{"formula": "Ba3SrTe4", "sg": "Cmmm", "xc": "r2SCAN and r2SCAN+rVV10", "highest polar longitudinal frequency [cm-1]": 148}
{"formula": "α-MnMoO4-type chromium orthovanadate", "xc": "r2SCAN+U and HSE06", "highest polar longitudinal frequency [cm-1]": 1043}